PBEsol on HSE06 geometries predicts that Ga_Zr-C_O in baddeleyite (ZrO2) (charge +2, spin 1/2, on the O site with 3 Zr at a mean 2.09 Å, about C1 symmetry, nucleus: Zr with 6 O at 2.02 to 2.28 Å and 1 C at 2.68 Å, 2.68 Å from the atom with the most spin) (remark: the isotropic part lacks core polarization) has a ⁹¹Zr anisotropic hyperfine coupling constant b (A∥ = a + 2b) of -8.52 MHz.